DFT results

PBEsol run on ScGaAl2O6 in Pm finished: Sc–neighbour distance averaged over the 4 closest atoms = 2.004 Å
r²SCAN run on In3GaSc2N6 in Cm finished: Sc–neighbour distance averaged over the 4 closest atoms = 2.106 Å
r²SCAN run on ScGaAl2P4 in Pm finished: Sc–neighbour distance averaged over the 4 closest atoms = 2.556 Å
PBEsol run on ordered In0.5Ga0.5ScO3 in Cm finished: Sc–neighbour distance averaged over the 4 closest atoms = 2.047 Å
r²SCAN run on ScInGa4Al6N12 in P1 finished: Sc–neighbour distance averaged over the 4 closest atoms = 2.074 Å
PBEsol run on Ga4Sc3AlP8 in Fmm2 finished: Sc–neighbour distance averaged over the 4 closest atoms = 2.529 Å
r²SCAN run on LaLu5Sc2O12 in Cm finished: Sc–neighbour distance averaged over the 4 closest atoms = 2.048 Å
PBE run on ordered Ga0.25Sc0.625In0.125N in P1 finished: Sc–neighbour distance averaged over the 4 closest atoms = 2.138 Å
PBE run on ordered Ga0.25Sc0.25In0.5N in P1 finished: Sc–neighbour distance averaged over the 4 closest atoms = 2.107 Å
PBEsol run on ScGaO3 in Cm finished: Sc–neighbour distance averaged over the 4 closest atoms = 2.030 Å
PBEsol run on Sc2AlIn3N6 in Cm finished: Sc–neighbour distance averaged over the 4 closest atoms = 2.106 Å, Al–neighbour distance averaged over the 4 closest atoms = 1.930 Å